Computed values

bare p(2×2) buckled-dimer (100) surface of silicon modified by adding 1.7 fluorine atoms per square nanometer, recoil ejection of F from the surface, T = 0 K, cell area A = 1.18 nm², outward recoil ⊥ surface, outermost F bound to 1 surface Si / r2SCAN meta-GGA / interatomic distance in the F–Si bond to the surface before momentum transfer: 1.62 angstrom / net atomic charge from Bader analysis of the F atom about to be kicked: -0.85 e